Simulation summary

threefold-coordinated Si atom bonded to two Ge and one O close to the interface between a HfO2/SiO2 bilayer and Si0.75Ge0.25(001) epitaxially strained to Si, 0.4 Å into the Si0.75Ge0.25 from interface 4, the lower (001) face of Si0.75Ge0.25 against SiO2, total charge 0, reaction: Si-H + H2S → Si-SH + H2 by DFT-HSE06 (remark: one path at one site in one model; the products have a lower arrangement; not checked against measurements) -> E_final − [E(isolated neutral passivated site) + E(H2S, gas)] 0.26 eV